r2SCAN gives AuPt₂Zr (I4/mmm) a volume-specific absorption cross-section σ_abs/V of a small sphere in H₂O (400–700 nm) of 8.8 μm²/μm³ and a volume-specific absorption cross-section σ_abs/V of a small sphere in H₂O (700–1350 nm) of 3.6 μm²/μm³. r2SCAN gives NbCoB3 (Cmcm) a volume-specific absorption cross-section σ_abs/V of a small sphere in H₂O (400–700 nm) of 13 μm²/μm³ and a volume-specific absorption cross-section σ_abs/V of a small sphere in H₂O (700–1350 nm) of 3.9 μm²/μm³. r2SCAN gives C₂N₂S₂Sr (C2/c) an EFG Vzz (Sr) of 5.34 ×10²¹ V/m², a ηQ(Sr) of 0.89, an absolute value of the nuclear quadrupole coupling constant of strontium of 39.4 MHz, a highest nuclear quadrupole resonance frequency of strontium of 6.12 MHz, an EFG Vzz (C) of -3.64 ×10²¹ V/m² and a ηQ(C) of 0.18. r2SCAN shifted to the HSE06 gap gives CoIrLi₂Si₂Ti₂ (P-4m2) a calculated absorption onset energy minus bandgap of 0.28 eV, a direct absorption onset at α = 10 μm⁻¹ of 2.22 eV, a direct optical absorption coefficient α at λ = 589 nm of 3.9 per μm and an ideal solar conversion efficiency of a 0.5 micron thick PV cell without phonon-assisted absorption of 18.6 %. r2SCAN+rVV10 predicts that C7H19Cl2CuN3 (P-1) has a hole band mass in a direction inclined at 9° to [100] of 29 m0 and a mh* (9° from b*) of 44 m0. r2SCAN+rVV10 gives Ba₂ClISe (P3m1) an average electron effective mass of 0.60 m0. r2SCAN gives Ca₂P₆Rh₆Sr (Immm) an absolute value of the nuclear quadrupole coupling constant of calcium of 0.712 MHz and a highest nuclear quadrupole resonance frequency of calcium of 0.144 MHz. r2SCAN+rVV10 predicts that C₁₂H₂₈N₆NiS₂ (P-1) has a minimum N–H interatomic distance of 1.02 Å, a minimum H–C interatomic distance of 1.09 Å, a minimum N–C interatomic distance of 1.18 Å, a minimum C–S interatomic distance of 1.63 Å and a minimum N–Ni interatomic distance of 2.01 Å. r2SCAN predicts that H₆KNa₅ (C2/m) has an average electron effective mass of 0.55 m0. r2SCAN+rVV10 gives CuIn₂NaTe₄ (I-4) an enthalpy of formation of -0.48 eV per atom. r2SCAN+rVV10 predicts that CaC (C2/m) has a volume-specific absorption cross-section σ_abs/V of a small sphere in H₂O (400–700 nm) of 42 μm²/μm³ and a volume-specific absorption cross-section σ_abs/V of a small sphere in H₂O (700–1350 nm) of 13 μm²/μm³. r2SCAN gives S₈SbV₄ (F-43m) an absolute value of the spin moment μS at the V site (SOC included) of 1.67 μ_B and a total spin moment M_spin with spin–orbit coupling (SOC) of 7.24 μB per formula unit.